DFT results

HSEsol predicts that the (0001) surface of V4Cr2Mn3 (No. 164) (14.9 Å thin film) has an E_vac − E_F of 4.24 eV.

r2SCAN-L predicts that the (001) surface of ZrNbO4 (No. 12) (12.8 Å thin film) (remark: doubtful: a missing or small moment may come from starting with too little spin, or none) has an E_vac − E_F of 2.38 eV.

r2SCAN+SOC gives the (110) surface of MgPtAgGa (No. 216) (11.1 Å thin film) an E_vac − E_F of 4.45 eV.

HSE06 predicts that the (11-20) surface of ZrV3C4 (No. 166) (6.0 Å thin film) has an E_vac − E_F of 3.81 eV.

r2SCAN+SOC predicts that the (101) surface of Pt2Pd3Cu (No. 123) (10.7 Å thin film) has an E_vac − E_F of 4.90 eV.

HSEsol predicts that the (100) surface of Ti2Pt2In (No. 127) (11.0 Å thin film) has an E_vac − E_F of 4.01 eV.

r2SCAN predicts that the (11-20) surface of CsPo (P63/mmc) (6.2 Å film) (remark: doubtful) has an E_vac − E_F of 1.87 eV.

N12 predicts that a slab model of the (100) surface of Y2RhSi2 (≈13-Å-thick layer with the outermost Y substituted by La, indices in the ordered crystal's lattice basis) has an E_vac − E_F of 2.54 eV.